Computed values

| formula | theory | valence band lineup (film measured from the substrate) [eV] | conduction band lineup (film measured from the substrate) [eV] |
|---|---|---|---|
| Pnma Sr3SiO(010) on P3221 SiO2(10-11), fit 3 | r2SCAN+rVV10 with HSE06 band edges | 5.86 | -1.32 |
| BaSnO3(100) covered by Cu2O(110), lattice match 2 | r2SCAN+rVV10 with HSE06 band edges | 1.61 | 0.979 |
| CuGaSe2(101) covered by NaH(100) | r2SCAN+rVV10 with HSE06 band edges | -0.994 | 2.54 |
| CaS(100) covered by MgSe2(100) | r2SCAN+rVV10 with HSE06 band edges | -0.0462 | -0.776 |
| MgAl2O4(110) covered by HfGeTe4(010) | r2SCAN+rVV10 with HSE06 band edges | 3.37 | -3.24 |
| R-3m CuCrO2(11-20) on Pnma BaBr2(001) | r2SCAN+rVV10 with HSE06 band edges | 1.35 | -0.581 |
| MgTe(10-10) covered by Si2CN4(100) | r2SCAN+rVV10 with HSE06 band edges | -2.29 | 0.368 |
| SnSe2(0001) covered by rhombohedral GeTe(11-20) | r2SCAN+rVV10 with HSE06 band edges | 0.895 | 0.332 |
| hexagonal GaN(11-20) covered by Al6Ge5(10-11) | r2SCAN+rVV10 with HSE06 band edges | 2.11 | -0.282 |
| LiCl(100) covered by Rb2PtC2(10-10) | r2SCAN+rVV10 with HSE06 band edges | 5.24 | -1.16 |
| LiAlGe(110) covered by Bi2Al4O9(100) | r2SCAN+rVV10 with HSE06 band edges | -2.70 | 0.839 |
| C2/c ZnSiO3(100) on P42/mnm MgF2(101) | r2SCAN+rVV10 with HSE06 band edges | 1.48 | -2.61 |